Sr2CuCrO3S (space group Pmmn), spins parallel by M08-HX (remark: doubtful) → calculated band gap 5.21 eV
tetragonal SrCuO₂, at p = 4 GPa by PBEsol+DMFT → calculated band gap 0.00 eV; vs observed: SrCuO2 (phase not stated) at ambient pressure: optical gap = 1.8 eV
Ba₆AlSbP (space group P6̄) by vdW-DF-C09 → calculated band gap 0.00 eV
As4Se2S3 (space group C2/c), -3.6% uniaxial strain along [100] by DFT-LDA → calculated band gap 0.44 eV
HfOI₂ (space group R3m), at p = 1 GPa by r2SCAN+D3(BJ) → calculated band gap 1.37 eV
Co₃Ga₂In₂ (space group R3̄m), -0.75% isotropic strain within the (101̄0) plane by GGA-PBEsol → calculated band gap 0.00 eV
Fe4Ir2GaSn (space group P-4m2), on the lattice of Fe4Ir2GaGe by PBEsol+DMFT → calculated band gap 0.00 eV
ramsdellite TiO2 (space group Pnma), +2% biaxial strain in the (100) plane by GW (G0W0@r2SCAN) → calculated band gap 4.01 eV; vs observed: unstrained TiO2 (phase not stated): band gap = 3.2 eV (pure)
Ta3In2Se6 (space group R32) by HSE → calculated band gap 0.00 eV
Hf3NbN4 (space group Pmmm) by optPBE-vdW → calculated band gap 0.00 eV
Ag₂InF₅ (space group Cmcm) by evGW0@r2SCAN → calculated band gap 4.24 eV
TiFeSi (space group P6₃/mmc) by SCAN+rVV10 → calculated band gap 0.00 eV
SrCu₂GeO₄ (space group I4̄2m) by HSE (remark: doubtful) → calculated band gap 1.01 eV
CrGaB₂O₆ (space group R3̄) by WC → calculated band gap 2.15 eV
Zn2CdO3 (space group Cmc21) by LAK → calculated band gap 0.86 eV
GaSb (space group I4̄m2) by WC → calculated band gap 0.00 eV; vs observed: GaSb (sphalerite, F-43m): band gap = 0.72 eV